DFT results

1. thermal ALD of Ru on Ru(0001) from [RuCl2(CO)3]2, then O3, then H2, doses: 10 Pa for 2 s then 100 Pa for 10 s then 100 Pa for 10 s, with 5 s purges: a mean-field microkinetic model on RPBE//rev-vdW-DF2 (worse than guessing on published processes) (remark: this model missed its lab check; the model has no sink for the precursor's carbon, so any that stays limits growth; no growth of Ru, with solid RuO2 favoured; that may be false, as this functional puts deposition too far uphill) net Ru growth per cycle at 100 °C 0.00 atoms/nm²
2. fluorinated β-Ga2O3(010), with 11.6 F per nm², reaction Ga* + 3 F* + 3 H(Me2amd)(g) → Ga vacancy + Ga(Me2amd)3(g) + 3 HF(g) (Me2amd = N,N'-dimethylacetamidinate) at a top Ga atom (originally bonded to 3 F and 2 O), 1.37 nm² cell: ωB97M-V//r2SCAN+rVV10 (remark: r2SCAN+rVV10 missed its lab check on which materials etch; the surface is metastable, as it has a lower form) ΔE_rxn per atom removed (overall reaction) 5.01 eV
3. a-In–Ga–Zn–O with cation ratio In:Ga:Zn = 1:2:1, Zn atom (neighbours O at 1.92, 2.01, 2.05 and 2.14 Å; nearest metal Ga at 2.82 Å; 1.84 Å from the defect) at an O vacancy (charge +1; the missing O was bonded to 1 In and 2 Zn; nearest metals Zn at 1.8 Å, In at 1.8 Å, Zn at 1.9 Å, Ga at 3.5 Å and Ga at 3.7 Å): LAK on r2SCAN geometries (remark: not checked against measurements; a learned potential made the glass; the isotropic part lacks core polarization; this form is never the stable one in HSE06) isotropic ⁶⁷Zn hyperfine coupling constant 43.8 MHz, principal value of A(⁶⁷Zn) with the smallest magnitude 38.9 MHz, ⁶⁷Zn hyperfine coupling Ayy (intermediate-magnitude principal value) 41.5 MHz, principal ⁶⁷Zn hyperfine coupling constant of largest magnitude 51.1 MHz
4. gallium nitride (P63mc), wurtzite-type, compressed along [0001] with transverse and shear stresses relaxed to zero: GGA-PBEsol true compressive stress at 0.8% compression 2.78 GPa, true compressive stress at 2% compression 6.90 GPa, true compressive stress at 4% compression 13.6 GPa, true compressive stress at 6% compression 19.6 GPa, true compressive stress at 8% compression 25.0 GPa, true compressive stress at 10% compression 29.1 GPa